{"formula": "orthorhombic GeSiO4", "sg": "#20", "case": "under uniaxial strain of +1% in the [001] direction", "xc": "DFT-PBEsol", "cell length a [Å]": 7.074, "b-axis length [Å]": 7.078, "lattice constant c [Å]": 7.084, "calculated density [g cm⁻³]": 3.085, "⟨dNN⟩ [Å]": 1.649, "minimum first-shell distance around O [Å]": 1.630}
{"formula": "tetragonal Bi2Ga2AlN5", "sg": "#119", "case": "using the In2Ga2AlN5 cell parameters", "xc": "DFT-PBE", "theoretical band gap [eV]": 0.00}
{"formula": "orthorhombic hafnium germanate (HfGeO4)", "sg": "#65", "xc": "GW (G₀W₀@PBE)", "theoretical band gap [eV]": 3.03}
{"formula": "trigonal In3V5O14", "sg": "#157", "xc": "DFT-r2SCAN", "magnetic moment [Bohr magnetons per atom]": 0.00}